DFT results

With r2SCAN meta-GGA, we obtain for tetragonal Ti3Co5B2 (P4/mbm) a net spin moment of 0.00 Bohr magnetons per atom. With r2SCAN+rVV10, we obtain for La2ZnNiS5 (Cmc21) a maximum local magnetic moment of 1.46 μB, a μ_0M_s of 0.00 T and an energy gain of the FM state over the most stable alternative spin configuration of -7 meV per magnetic atom. Calculations on rhombohedral Sr3Lu(BO3)3 (R-3) with HSE06 hybrid DFT yield a calculated minimum vertical gap between the valence and conduction bands of 6.39 eV, a calculated E_gap with SO coupling of 6.36 eV, a crystallographic density D_x of 4.93 g/cm^3 and an energy relative to competing phases of -2 meV/atom. With r2SCAN meta-GGA, we obtain for alpha-Gd2Mo3O12 a modulus of rigidity of 29 GPa and an elastic modulus of 78 GPa. Calculations on monoclinic Zr8C4N3 (C2/m) with r2SCAN meta-GGA yield a bulk elastic modulus of 221 GPa. With r2SCAN+U, we obtain for monoclinic KFeSiO4 (Cc) a net spin moment of 0.00 Bohr magnetons per atom. With HSE06 hybrid DFT, we obtain for MoO2Cl (Cm) a calculated E_g of 0.00 eV. With r2SCAN meta-GGA, we obtain for monoclinic CuZn2O3 (Pm) a calculated E_g of 0.17 eV.